First-principles data

SnS-type monolayer of Si2SeTe (Si and Se above, Si and Te below), lowest form kept from a search in a 3×1 cell, on the polar form's lattice, space group Pm by r2SCAN+rVV10 (remark: not checked against measurements; only roughly relaxed, and may have returned to the polar or another known form) -> absolute potential difference between the vacua on its two sides 0.28 V, geometric thickness (between the outermost planes of atomic centers) 4.68 Å
α-In2Se3-type monolayer of AlGaSeTe2 with Te-Al-Se-Ga-Te stacking from the bottom, the polar form is the one with its fourfold metal below, lowest form kept from a search in a 1×1 cell, on the polar form's lattice, space group P3m1 by r2SCAN+rVV10 (remark: not checked against measurements; the polar form is unstable; only roughly relaxed, and may have returned to the polar or another known form) -> absolute potential difference between the vacua on its two sides 1.45 V, geometric thickness (between the outermost planes of atomic centers) 6.47 Å
monolayer GeTe in the SnS structure, lowest form kept from a search in a 2×2 cell, on the polar form's lattice, space group Pmn21 by r2SCAN+rVV10 (remark: not checked against measurements; only roughly relaxed, and may have returned to the polar or another known form) -> absolute potential difference between the vacua on its two sides 0.00 V, geometric thickness (between the outermost planes of atomic centers) 2.94 Å